First-principles data

Calculations on K₄Na₂Si₆O₁₅(101̄) surface (No. 15) (Na termination above O, from the bulk band edges) with DFT-r2SCAN yield a VBM depth below vacuum of 4.29 eV.
With DFT-HSE06, we obtain for SrRh₂O₄(011) surface (No. 59) (a half layer of O termination above Sr, 2 O and 4 Rh, from the bulk band edges) a VBM depth below vacuum of 5.01 eV.